Q: What does LDA give for the (11-20) surface of PtSeTe (P3m1) (3.9 Å film)?
A: The ionization potential is 5.02 eV.